First-principles data

formula, space group, case, theory, nuclear quadrupole coupling constant CQ of ⁷³Ge [MHz], Voronoi spin population of the atom [electrons]
rutile GeO₂, P4₂/mnm, "F_O–V_Ge pair, charge -2, spin 1/2, about Cs symmetry, nucleus: Ge with 6 O at 1.75 to 1.98 Å, 4.32 Å from the atom with the most spin", DD-PBE0 on HSE06 geometries, 25.2, -0.001